Computed values

With r2SCAN, we obtain for LiGaTi₂O₆ [No. 162] a net magnetization of 0.0 Bohr magnetons per atom.

With r2SCAN, we obtain for Nb₂PbC [No. 194] a net magnetization of 0.0 Bohr magnetons per atom.

Calculations on Ca₃MgNi₈O₁₆ [No. 6] with r2SCAN yield a net magnetization of 0.3 Bohr magnetons per atom.

With rev-vdW-DF2, we obtain for Sc₂Te₃ [No. 10] a net magnetization of 0.0 Bohr magnetons per atom.

With r2SCAN, we obtain for Ge₂As₂S₇ [No. 33] a net magnetization of 0.0 Bohr magnetons per atom.

With r2SCAN+U, we obtain for CuWO₄ [No. 2] (remark: the magnetic order is undecided) a net magnetization of 0.2 Bohr magnetons per atom.

With r2SCAN+rVV10, we obtain for NF₃·3HF [No. 1] a net magnetization of 0.0 Bohr magnetons per atom.

With r2SCAN, we obtain for Mo₂O [No. 141] a net magnetization of 0.0 Bohr magnetons per atom.

Calculations on RbHfF5 [P-1] with PBE0 yield a net magnetization of 0.0 Bohr magnetons per atom.

Calculations on ordered Ga₀.₅Al₀.₅Si₂As [No. 186] with r2SCAN+rVV10 yield a net magnetization of 0.0 Bohr magnetons per atom.

With r2SCAN, we obtain for NaSrBi [No. 189] a net magnetization of 0.0 Bohr magnetons per atom.

Calculations on GaO [P63/mmc] with r2SCAN yield a net magnetization of 0.0 Bohr magnetons per atom.

Calculations on Al₄SiS₈ [No. 119] with r2SCAN yield a net magnetization of 0.0 Bohr magnetons per atom.

Calculations on CaGe₃Se₄ [No. 1] with B3LYP yield a net magnetization of 0.0 Bohr magnetons per atom.

With r2SCAN+U, we obtain for Cd3MnO4 [Cmmm] a net magnetization of 0.0 Bohr magnetons per atom.

Calculations on TlCuCd₂Sb₂Se₂S₄ [No. 121] with r2SCAN yield a net magnetization of 0.0 Bohr magnetons per atom.